Formula & Case & Functional & Remark & Energy of molecular adsorption, with negative values meaning bound [eV] \\
\hline
methylated amorphous SiO$_2$ with 2.8 × 10¹⁴ Si-CH$_3$/cm² and 1.4 × 10¹⁴ OH/cm² (SiOCH model) & NH3 adsorbed on a full inhibitor layer of (dimethylamino)trimethylsilane (bound by SiMe3(NMe2) + H* → SiC3H9* + C2H7N; 0.7 per nm²), 1.45 nm² surface unit cell & r2SCAN+rVV10 & this method missed its lab check on layers' densities and losses; one patch of a glass that a learned potential made; the slab may have a lower form & -0.36 \\